Calculated properties

compound	symmetry	functional	remark	energy of mixing from HfNbPd and HfNbNi in the P4/nmm structure [meV/atom]
Hf₂Nb₂NiPd	P4mm, no. 99	HISS	doubtful: it includes the strain energy of another functional's geometry	9.621